{"formula": "K4CoIr3S8", "sg": "R-3m", "xc": "HSE06", "calculated band gap [eV]": 1.94}
{"formula": "rhombohedral Tl2PbHgCl6", "sg": "No. 146", "xc": "r2SCAN+rVV10", "minimum Hg–Cl interatomic distance [Å]": 2.63, "minimum Pb–Cl interatomic distance [Å]": 2.83, "minimum Tl–Cl interatomic distance [Å]": 3.16}
{"formula": "triclinic CrTi(PO4)2", "sg": "No. 1", "xc": "HSE06", "calculated lowest direct bandgap [eV]": 1.63}
{"formula": "tetragonal La2PdPt4Ge3", "sg": "No. 115", "xc": "r2SCAN", "bare conduction-electron plasma energy Ep [eV]": 4.18, "unscreened plasma energy (minimum over polarisation directions) [eV]": 2.67, "ħω of the lowest plasmon [eV]": 13.44, "plasmonic quality factor −ε1/ε2 at 633 nm": 0.06, "solar absorptance at zero transmittance [%]": 44, "light transmittance τv of a 10 nm layer [%]": 31}
{"formula": "tetragonal YZrCu4Si4", "sg": "No. 123", "xc": "r2SCAN", "absorption cross section per particle volume (C_abs/V) for a small sphere immersed in water, 400 to 700 nm [μm²/μm³]": 15, "absorption cross section per particle volume (C_abs/V) for a small sphere immersed in water, 700 to 1350 nm [μm²/μm³]": 4.6}
{"formula": "HgCo(CO3)2", "sg": "R-3", "xc": "r2SCAN+U", "absolute local spin moment on Co including SOC [μ_B]": 2.64}
{"formula": "Y2InGe2", "sg": "P4/mbm", "xc": "r2SCAN", "shear modulus [GPa]": 35.6, "modulus of elasticity in tension [GPa]": 92.1, "transverse contraction ratio": 0.29, "density [g/cm^3]": 6.38, "bulk modulus under hydrostatic loading [GPa]": 73.8, "universal anisotropic index": 0.65}
{"formula": "monoclinic KAgZnCl4", "sg": "No. 11", "xc": "r2SCAN with spin–orbit coupling", "spin splitting of the valence band [meV]": 0.00, "valence-band linear Rashba/Dresselhaus spin-splitting coefficient [eV Å]": 0.00, "energy separation of the spin-split conduction bands [meV]": 0.00, "spin-splitting coefficient α for conduction electrons [eV Å]": 0.00}